First-principles data

Calculations on the reaction TiI4 → TiI3* + I* on bare ruthenium(0001) (cell footprint 1.01 nm²) with optB88-vdW//r2SCAN+rVV10 (remark: r2SCAN+rVV10 missed its lab check on barriers; a lower path may exist) yield a transition-state energy referenced to the reactants at infinite separation of -5.20 eV.
Calculations on the reaction O-H* + Ru(EtCp)2 → O-Ru(EtCp)* + EtCpH (Ru(EtCp)2 = bis(ethylcyclopentadienyl)ruthenium) at a full inhibitor layer of 1,3-diisopropylimidazol-2-ylidene (bound by IiPr + H* → C9H17N2*; 0.7 per nm²) on amorphous SiO$_{2}$ with 4.1×10¹⁴ OH/cm² (cell footprint 1.45 nm²) with ωB97M-V//r2SCAN+rVV10 (remark: not checked against measurements; one patch of a glass that a learned potential made; the slab has a lower form) yield a transition-state energy referenced to the reactants at infinite separation of 1.23 eV, an E$_{TS}$ − E$_{IS}$, with the adsorbed state as initial state (IS) of 2.21 eV, an E(adsorbed products) − E(separated reactants) of 0.40 eV and a reaction energy from the separated reactants to the separated products of 2.14 eV.
With optB88-vdW//r2SCAN+rVV10, we obtain for the reaction [C4H9O3P]H* + Hf(MeCp)2Me(OMe) → [C4H9O3P]Hf(MeCp)2(OMe)* + CH4 (Hf(MeCp)2Me(OMe) = methoxo(methyl)bis(methylcyclopentadienyl)hafnium) at a full inhibitor layer of butylphosphonic acid (bound by BuPO3H2 → PC4H10O3* + ½ H2; 5.4 per nm²) on bare copper(111) (cell footprint 1.48 nm²) (remark: not checked against measurements; from a constrained structure, not a true saddle) a transition-state energy referenced to the reactants at infinite separation of 4.27 eV and an E$_{TS}$ − E$_{IS}$, with the adsorbed state as initial state (IS) of 5.04 eV.
With optB88-vdW//r2SCAN+rVV10, we obtain for the reaction HfI4 → HfI3* + I* at a full inhibitor layer of aniline (bound by aniline → C6H6N* + ½ H2; 2.0 per nm²), less one molecule per cell, on bare W(110) (1.48 nm² cell) (remark: not checked against measurements; from a constrained structure, not a true saddle) a transition-state energy referenced to the reactants at infinite separation of -4.15 eV and a ΔE$_{TS}$ = E$_{TS}$(with inhibitor) − E$_{TS}$(without inhibitor), best site on each surface of 0.32 eV.
With r2SCAN+rVV10, we obtain for the reaction O-H* + MoCl5 → O-MoCl4* + HCl at a full inhibitor layer of acetylacetone (enol) (bound by Hacac + OH* → C5H7O2* + H2O; 3.6 per nm²) on amorphous Al$_{2}$O$_{3}$ with 7.2×10¹⁴ OH/cm² (cell footprint 1.11 nm²) (remark: not checked against measurements; a surface atom is drawn up, over an unknown barrier; an unconfirmed saddle; one patch of a glass that a learned potential made; the slab has a lower form) a transition-state energy referenced to the reactants at infinite separation of 1.06 eV and a ΔE$_{TS}$ = E$_{TS}$(with inhibitor) − E$_{TS}$(without inhibitor), best site on each surface of 2.38 eV.
Calculations on the reaction N-H* + HfCp(NMe2)3 → N-Hf(C5H5)(NMe2)2* + HNMe2 (HfCp(NMe2)3 = (cyclopentadienyl)tris(dimethylamido)hafnium) at a full inhibitor layer of benzotriazole (bound by benzotriazole + NH2* → C6H4N3* + NH3; 3.4 per nm²), less one molecule per cell, on a-Si$_{3}$N$_{4}$ slab terminated by NH$_{2}$ (4.3 nm⁻²) and NH (4.3 nm⁻²) (cell footprint 1.16 nm²) with optB88-vdW//r2SCAN+rVV10 (remark: not checked against measurements; its edge-sharing tetrahedra may be unusually reactive; one patch of a glass that a learned potential made; the slab has a lower form) yield a transition-state energy referenced to the reactants at infinite separation of 0.32 eV, an E$_{TS}$ − E$_{IS}$, with the adsorbed state as initial state (IS) of 1.56 eV, a ΔE$_{TS}$ = E$_{TS}$(with inhibitor) − E$_{TS}$(without inhibitor), best site on each surface of 0.93 eV, an E(adsorbed products) − E(separated reactants) of 0.24 eV and a reaction energy from the separated reactants to the separated products of 0.13 eV.
With optB88-vdW//r2SCAN+rVV10, we obtain for the reaction O-H* + Hf(NMe2)4 → O-Hf(NMe2)3* + HNMe2 (Hf(NMe2)4 = tetrakis(dimethylamido)hafnium) at a full inhibitor layer of (dimethylamino)trimethylsilane (bound by SiMe3(NMe2) + H* → SiC3H9* + C2H7N; 3.9 per nm²) on amorphous Ta$_{2}$O$_{5}$ with 4.7×10¹⁴ OH/cm² (cell footprint 1.27 nm²) (remark: not checked against measurements; from a constrained structure, not a true saddle; one patch of a glass that a learned potential made; the slab has a lower form) a transition-state energy referenced to the reactants at infinite separation of 4.56 eV and an E$_{TS}$ − E$_{IS}$, with the adsorbed state as initial state (IS) of 5.52 eV.
Calculations on the reaction HfCl4 → HfCl3* + Cl* at a full inhibitor layer of butanethiol (bound by BuSH + OH* → C4H9S* + H2O; 5.7 per nm²) on wurtzite CoO(0001) with 5.7 bridging OH per nm² (a model of native cobalt oxide) (cell footprint 1.40 nm²) with optB88-vdW//r2SCAN+rVV10 (remark: not checked against measurements; a structure isn't fully relaxed; from a constrained structure, not a true saddle; this method nearly closes the oxide's gap) yield a transition-state energy referenced to the reactants at infinite separation of 2.94 eV, an E$_{TS}$ − E$_{IS}$, with the adsorbed state as initial state (IS) of 3.37 eV and a ΔE$_{TS}$ = E$_{TS}$(with inhibitor) − E$_{TS}$(without inhibitor), best site on each surface of 5.50 eV.
Calculations on the reaction [C5H14NSi]* + Hf(NMe2)4 → NMe2* + [C5H14NSi]Hf(NMe2)3* (Hf(NMe2)4 = tetrakis(dimethylamido)hafnium) at a full inhibitor layer of (dimethylamino)trimethylsilane (bound by SiMe3(NMe2) → SiC5H14N* + ½ H2; 2.0 per nm²), less one molecule per cell, on bare cobalt(0001) (cell footprint 1.47 nm²) with rev-vdW-DF2//r2SCAN+rVV10 (remark: not checked against measurements; a structure isn't fully relaxed; from a constrained structure, not a true saddle) yield a transition-state energy referenced to the reactants at infinite separation of 1.03 eV and an E$_{TS}$ − E$_{IS}$, with the adsorbed state as initial state (IS) of 2.05 eV.
With rev-vdW-DF2//r2SCAN+rVV10, we obtain for the reaction SiH2(NEt2)2 → C8H21N2Si* + H* (by C-H scission; SiH2(NEt2)2 = bis(diethylamino)silane) at a full inhibitor layer of aniline (bound by aniline → C6H6N* + ½ H2; 2.6 per nm²) on bare molybdenum(110) (cell footprint 1.54 nm²) (remark: not checked against measurements) a transition-state energy referenced to the reactants at infinite separation of 2.02 eV, an E$_{TS}$ − E$_{IS}$, with the adsorbed state as initial state (IS) of 2.70 eV, a ΔE$_{TS}$ = E$_{TS}$(with inhibitor) − E$_{TS}$(without inhibitor), best site on each surface of 4.60 eV and an E(adsorbed products) − E(separated reactants) of 1.77 eV.
Calculations on the reaction [C4H9S]* + Hf(NEtMe)4 → NEtMe* + [C4H9S]Hf(NEtMe)3 (Hf(NEtMe)4 = tetrakis(ethylmethylamido)hafnium) at a full inhibitor layer of butanethiol (bound by BuSH + OH* → C4H9S* + H2O; 3.3 per nm²), less one molecule per cell, on amorphous HfO$_{2}$ with 6.7×10¹⁴ OH/cm² (cell footprint 1.19 nm²) with HSE06-D3(BJ)//r2SCAN+rVV10 (remark: not checked against measurements; an unconfirmed saddle; one patch of a glass that a learned potential made) yield a transition-state energy referenced to the reactants at infinite separation of 0.37 eV and an E$_{TS}$ − E$_{IS}$, with the adsorbed state as initial state (IS) of 1.61 eV.
Calculations on the reaction RuCp2 → C10H9Ru* + H* (by C-H scission, on the surface's metal atoms; RuCp2 = bis(cyclopentadienyl)ruthenium) at a full inhibitor layer of butanal (bound by butanal → C4H7O* + ½ H2; 5.6 per nm²) on clean TiN (100) facet (cell footprint 1.78 nm²) with r2SCAN+rVV10 (remark: not checked against measurements; from a constrained structure, not a true saddle) yield a transition-state energy referenced to the reactants at infinite separation of 5.11 eV, an E$_{TS}$ − E$_{IS}$, with the adsorbed state as initial state (IS) of 5.74 eV and a ΔE$_{TS}$ = E$_{TS}$(with inhibitor) − E$_{TS}$(without inhibitor), best site on each surface of 4.37 eV.
With r2SCAN+rVV10, we obtain for the reaction O-H* + Ru(tmm)(CO)3 → O-Ru(CO)3(tmm·H)* (Ru(tmm)(CO)3 = tricarbonyl(trimethylenemethane)ruthenium) at a full inhibitor layer of bis(dimethylamino)dimethylsilane (bound by SiMe2(NMe2)2 + H* → SiC4H12N* + C2H7N; 1.9 per nm²) on native-oxide model for ruthenium consisting of a disordered RuO$_{2}$ layer on Ru(0001) with 3.8 OH per square nanometre (cell footprint 1.57 nm²) (remark: not checked against measurements; from a constrained structure, not a true saddle; one patch of a glass that a learned potential made; the true top may be higher) a transition-state energy referenced to the reactants at infinite separation of 0.88 eV, an E$_{TS}$ − E$_{IS}$, with the adsorbed state as initial state (IS) of 1.54 eV and a ΔE$_{TS}$ = E$_{TS}$(with inhibitor) − E$_{TS}$(without inhibitor), best site on each surface of 0.97 eV.
With rev-vdW-DF2//r2SCAN+rVV10, we obtain for the reaction HfCl4 → HfCl3* + Cl* at a full inhibitor layer of (dimethylamino)trimethylsilane (bound by SiMe3(NMe2) + H* → SiC3H9* + C2H7N; 2.8 per nm²), less one molecule per cell, on Cu$_{2}$O(100) with bridging OH at an areal density of 5.6/nm², standing in for copper's native oxide (cell footprint 1.43 nm²) (remark: not checked against measurements; from a constrained structure, not a true saddle) a transition-state energy referenced to the reactants at infinite separation of -0.91 eV, an E$_{TS}$ − E$_{IS}$, with the adsorbed state as initial state (IS) of 0.42 eV and a ΔE$_{TS}$ = E$_{TS}$(with inhibitor) − E$_{TS}$(without inhibitor), best site on each surface of -0.10 eV.
With rev-vdW-DF2 on r2SCAN+rVV10 geometries, we obtain for the reaction Si-O + HCl → Si-Cl + H-O of one molecule with one Si-O bond in H-free amorphous silicon oxycarbide with 9 at.% C (Si$_{42}$C$_{10}$O$_{64}$ model) (one bond chosen as representative, 1.67 Å long, coordination 3 O + 1 C at the attacked Si and 2 Si at the leaving O, angle at that O 131°) (remark: barely checked against measurements; the glass is a bond-switching model; probably about 0.2 eV too low, to judge by coupled cluster on molecules) an energy of the transition state with respect to the separated reactants (free molecule and glass) of 1.70 eV and an energy barrier relative to the most stable pre-reaction complex at the bond of 2.21 eV.
Calculations on the reaction Si-Si + NH3 → Si-NH2 + H-Si of one molecule with one Si-Si bond in hydrogenated a-SiC containing 42 atom % H (Si$_{40}$C$_{44}$H$_{60}$ supercell) (for cleavage of one typical 2.21 Å bond between the Si under attack (bound to 1 H, 2 C, 1 Si) and the departing Si (bound to 3 C, 1 Si, at 88°, 100° and 115° to that bond)) with rev-vdW-DF2 on r2SCAN+rVV10 geometries (remark: barely checked against measurements; the glass is a bond-switching model; other bonds change too; probably about 0.2 eV too low, to judge by coupled cluster on molecules; the attacked bond doesn't fully break) yield an energy of the transition state with respect to the separated reactants (free molecule and glass) of 2.90 eV and an energy barrier relative to the most stable pre-reaction complex at the bond of 2.89 eV.